formula  system  theory  remark  result
substrate-free HfO2 film 8 cation layers thick, cut parallel to the (-101) plane of the monoclinic P21/c crystal  3 NH3 adsorbed on each surface per 35 Å² cell  one-shot HSE06 on r2SCAN+rVV10 orbitals and geometries  not checked against measurements  γ_surf (mean of both faces, relative to the crystal and free NH3 at 0 K) 0.30 J/m2; total energy referenced to the bulk monoclinic (P21/c) crystal and isolated NH3 molecules at T = 0 K 80.0 meV per cation
a free-standing (101) film of 5 cation layers cut from tetragonal (P42/nmc) ZrO2  indexed on a 3.6 × 3.6 × 5.2 Å cell, with 4 × (O replaced by 2 F) on each face per 45 Å² cell  LDA on r2SCAN+rVV10 geometries  not checked against measurements; it may have no barrier to the lower form; only metastable  γ_surf (mean of both faces, relative to the crystal and free HF and H2O at 0 K) -1.07 J/m2; ΔE vs. bulk m-phase (P21/c) and free HF and H2O at 0 K -248.2 meV per cation; abs(E_vac(top face) − E_vac(bottom face)) 0.02 eV